DFT results

Calculations on cubic nickel monoaluminide (Pm-3m) (isotropic in-plane tensile strain, (100) orientation, out-of-plane lattice spacing optimized) with DFT-r2SCAN (remark: past the first instability in r2SCAN) yield a length of the most stretched Ni–Ni bond at 8% biaxial strain of 3.089 Å, a length of the most stretched Ni–Ni bond at 10% biaxial strain of 3.146 Å, a length of the most stretched Ni–Ni bond at 12% biaxial strain of 3.204 Å, a length of the most stretched Ni–Ni bond at 14% biaxial strain of 3.261 Å, a length of the most stretched Ni–Ni bond at 16% biaxial strain of 3.318 Å and a length of the most stretched Ni–Ni bond at 18% biaxial strain of 3.375 Å.

Calculations on orthorhombic nickel monosilicide (Pnma) (MnP prototype, lattice parameters b < a < c, [100] compression with the remaining stresses relaxed to zero) with DFT-r2SCAN yield a Ni–Ni distance for the most elongated neighbor pair under 10% compressive strain of 2.808 Å, a Ni–Ni distance for the most elongated neighbor pair under 12% compressive strain of 2.850 Å, a Ni–Ni distance for the most elongated neighbor pair under 12.5% compressive strain of 2.912 Å, a Ni–Ni distance for the most elongated neighbor pair under 12.8% compressive strain of 2.981 Å, a Ni–Ni distance for the most elongated neighbor pair under 13% compressive strain of 3.194 Å and a Ni–Ni distance for the most elongated neighbor pair under 14% compressive strain of 3.289 Å.